When the gas-phase reaction As(OtBu)3 + H2O → As(OH)(OtBu)2 + tBuOH is calculated with r²SCAN-D4//PBE0-D3(BJ) (remark: not checked against measurements), the ΔH_298K for the reaction is -4.6 kJ/mol.
When SiH<sub>2</sub>(NiPr<sub>2</sub>)⁻(g) → SiH(NiPr<sub>2</sub>)(g) + H⁻(g) is calculated with ωB97M-V//ωB97X-D3(BJ) (remark: not checked against measurements), the fragmentation energy at 0 K is 2.44 eV.
We ran ωB97X-D3(BJ) on the post-reactive complex for Ga(CH<sub>3</sub>)<sub>3</sub> + AlH<sub>3</sub> → GaH(CH<sub>3</sub>)<sub>2</sub> + AlH<sub>2</sub>(CH<sub>3</sub>) (ligand exchange, gas phase) (singlet) and found that its r(Al–C) for the bond made in the reaction is 1.95 Å and its Mayer bond order of the new Al–C bond made by the reaction is 1.09.
When the gas-phase dissociative electron attachment e⁻ + InF3 → InF2 + F⁻ is calculated with B2GP-PLYP-D3(BJ)//ωB97X-D3(BJ) (remark: not checked against measurements), the 0 K thermochemical threshold energy is 0.95 eV.
We ran RPBE on atomic Cl adsorbed on bare Ag(111) (coverage 0.87 per nm²) (remark: the same calculation in r2SCAN+rVV10 missed its lab check) and found that its adsorption energy (negative if bound) is -2.73 eV and its adsorption energy per half Cl<sub>2</sub> molecule consumed, free Cl<sub>2</sub> as reference is -1.44 eV.
We ran DD-RSH-CAM on the point defect Al<sub>Zr</sub> in tetragonal zirconia (remark: this charge state isn't settled) and found that its closest aluminum–oxygen distance, charge state -1 is 1.83 Å and its Al dopant offset from the lattice site at q = -1 is 0.00 Å.
When the point defect Na<sub>i</sub> in GeSi<sub>3</sub> in P-4m2 (an ordered alloy, with the pure elements as reservoirs) is calculated with r²SCAN with HSE06 band edges (remark: a lower state may be missing; not checked against measurements), the formation energy ΔE<sub>f</sub> with the Fermi level at the center of the bandgap is 1.30 eV and the defect charge state q (E<sub>F</sub> at midgap) is 1 e.
We ran scalar-relativistic r²SCAN on a free pair of neutral aluminum and molybdenum atoms (lowest electronic state found, head-on collision, by centre-of-mass energy) (remark: not checked against measurements) and found that its turning-point distance for a collision energy of 1 eV is 1.933 Å, its turning-point distance for a collision energy of 3 eV is 1.776 Å, its turning-point distance for a collision energy of 10 eV is 1.530 Å, its turning-point distance for a collision energy of 30 eV is 1.283 Å, its turning-point distance for a collision energy of 100 eV is 1.007 Å and its turning-point distance for a collision energy of 300 eV is 0.744 Å.
We ran DFT (r2SCAN) on nitrogen incorporated in place of oxygen in an amorphous oxide of In, Ga and Zn in the atomic ratio 3:1:1 (charge 0, with N bonded to Ga at 1.91 Å, Ga at 1.95 Å, In at 2.24 Å) (remark: a learned potential made the glass) and found that its net Bader charge of that nitrogen atom is -1.13 e.
When the reaction O-H* + Ru(tmm)(CO)3 → O-Ru(CO)3(tmm·H)* (Ru(tmm)(CO)3 = tricarbonyl(trimethylenemethane)ruthenium) at a full inhibitor layer of butyltrihydroxysilane (bound by Si(nBu)(OH)3 → SiC4H11O3* + H*; 2.8 per nm²) on methylated amorphous SiO<sub>2</sub> as a model for SiOCH, with 2.8 Si–CH<sub>3</sub> nm⁻² and 1.4 OH nm⁻² (1.45 nm² cell, gas at 10 Pa) is calculated with transition-state theory on ωB97M-V//r²SCAN+rVV10 (remark: not checked against measurements; from a constrained structure, not a true saddle; one patch of a glass that a learned potential made; the product can fall back, so it assumes a further step that takes 1 s; the slab may have a lower form; the true top may be higher; with estimated vibrations), the log₁₀ of the net reaction rate per surface site (s⁻¹) at 150 °C, side reactions ignored is -20.5, the log₁₀ of the net reaction rate per surface site (s⁻¹) at 250 °C, side reactions ignored is -19.2 and the log₁₀ of the net reaction rate per surface site (s⁻¹) at 350 °C, side reactions ignored is -18.3.
We ran rev-vdW-DF2//r²SCAN+rVV10 on the reaction Pd* + 2 Cl* → Pd vacancy + PdCl2(g) at a top Pd atom (originally bonded to 4 Cl) on α-PdCl<sub>2</sub> (110) (1.55 nm² cell) (remark: not checked against measurements; another spin state is close in energy) and found that its energy to desorb the etch product is 4.62 eV.
We ran ωB97M-V/C-PCM//B3LYP-D4 on aqueous-phase Si–H hydrolysis of SiF<sub>3</sub>-H by H2O (3 further explicit waters, in pure water, associative path) (remark: this method missed its lab check) and found that its Δ‡G at 25 °C (greatest increase from the reactants or any preceding local minimum) is 70.5 kJ/mol and its base-10 logarithm of the per-bond Eyring rate (s⁻¹) in neat water at 25 °C is 0.4.
We ran scalar-relativistic CCSD(T) on a free pair of neutral copper and osmium atoms (lowest electronic state found, classical scattering by the repulsive part of the potential, by centre-of-mass energy) (remark: not checked against measurements; less sure, as one determinant describes the pair poorly) and found that its MTCS at 100 eV is 4.24 Å².
We ran ωB97M-V/SMD//B3LYP-D4 on the second transition state in the aqueous cleavage of the Si-N bond of Si(OPO(OH)2)(OH)2-NHSiH3 (a cluster model of nitride in phosphoric acid) by HF2⁻ (3 further explicit waters, etchant at 1 mol/L, associative path; at this point: 3 H transfers) and found that its Wiberg index of the scissile Si–N bond to the leaving group is 0.62, its central Si atomic charge (IAO) is 1.87 e and its q<sub>IAO</sub>(leaving N) is -1.11 e.
We ran rev-vdW-DF2//r²SCAN+rVV10 on the reaction MoO2(acac)2 → C10H13MoO6* + H* (by C-H scission; MoO2(acac)2 = bis(acetylacetonato)dioxomolybdenum) at a full inhibitor layer of (dimethylamino)trimethylsilane (bound by SiMe3(NMe2) → SiC5H14N* + ½ H2; 2.0 per nm²), less one molecule per cell, on Mo(110) (clean surface) (1.54 nm² cell) (remark: not checked against measurements; its electronic state is in doubt) and found that its E<sub>TS</sub> − E(separated reactants) is -4.92 eV, its barrier height measured from the adsorbed state is 0.19 eV, its E<sub>TS</sub>(inhibited) − E<sub>TS</sub>(uninhibited), each at its best site is 0.91 eV and its E(adsorbed products) − E(separated reactants) is -5.53 eV.
When the reaction butanal → butanal* (bound by its C and its O) on amorphous Al<sub>2</sub>O<sub>3</sub> surface with an OH density of 7.2 nm⁻² (1.11 nm² cell) is calculated with rev-vdW-DF2//r²SCAN+rVV10 (remark: r2SCAN+rVV10 missed its lab check on barriers; one patch of a glass that a learned potential made; the slab has a lower form), the E<sub>TS</sub> − E(separated reactants) is -0.52 eV.
When the point defect W<sub>C</sub> in 4H-silicon carbide in P6<sub>3</sub>mc (on the 2b site with 4 Si neighbours at a mean 1.88 Å) is calculated with DD-RSH-CAM (remark: spin-orbit coupling matters here, and is left out; less sure for a partly filled d or f shell), the (3+/2+) level relative to the valence band maximum is 0.74 eV, the (3+/2+) level's depth below the conduction band minimum is 2.60 eV, the (2+/1+) level relative to the valence band maximum is 1.40 eV, the (2+/1+) level's depth below the conduction band minimum is 1.94 eV, the (1+/0) level relative to the valence band maximum is 1.87 eV and the (1+/0) level's depth below the conduction band minimum is 1.47 eV. When SiC (4H, P63mc) is measured, the defect level below the conduction band is 1.45 eV (for W, deep donor (+/0), approximate optical photoionization threshold, photo-induced absorption threshold).
We ran RPBE//rev-vdW-DF2 on the reaction NH* → H* + N* on Si/Ti-terminated C54-TiSi2(131) (axes a < b < c) and found that its activation energy from the adsorbed reactant is 1.69 eV.
When the gas-phase dissociative electron attachment e⁻ + GaMe(O2CH) → Ga(O2CH) + CH3⁻ is calculated with PBE0-D3(BJ)//ωB97X-D3(BJ) (remark: not checked against measurements), the 0 K thermochemical threshold energy is 1.15 eV.
When H<sub>2</sub>* + Br* → HBr* + H* on the silicon-terminated (10-12) surface of TaSi<sub>2</sub> is calculated with harmonic transition-state theory on rev-vdW-DF2 (remark: this method missed its lab check on barriers; a lower path, on which other bonds change too, may exist), the log10 of the forward reaction rate per site in s⁻¹ at unit coverages and 200 °C is -3.3, the log10 of the forward reaction rate per site in s⁻¹ at unit coverages and 300 °C is -1.1, the log10 of the forward reaction rate per site in s⁻¹ at unit coverages and 400 °C is 0.5 and the log10 of the backward rate constant in site⁻¹ s⁻¹ at 300 °C and unit coverages is 9.2.
When carbon in Fd-3m (in compression along [111], other stresses relaxed) is calculated with RPBE (remark: not checked against measurements), the ideal strength in compression (first peak of true stress vs. strain) is 497.7 GPa and the engineering compression strain ε<sub>peak</sub> corresponding to the peak stress is 27.1 %.
When the PH<sub>3</sub>/Co(0001) adsorption system is calculated with RPBE//rev-vdW-DF2 (remark: the same calculation in rev-vdW-DF2 missed its lab check; some starts fell apart, so it may be short-lived), the adsorption energy E<sub>ads</sub> (negative = bound) is -0.76 eV.
When gaseous CrS3⁻ (doublet, anion of: chromium trisulfide) is calculated with ωB97X-D3(BJ), the Cr(center)–S(ligand) distance is 2.036 Å and the angle between two Cr–S bonds is 120 deg.
When interstitial N next to interstitial N in wurtzite GaN in P63mc (charge +1, spin 1/2, about C1 symmetry) is calculated with hybrid DFT (HSE06), the total spin population on the Ga atoms is 0.07 electrons and the total spin population on the N atoms is 0.93 electrons.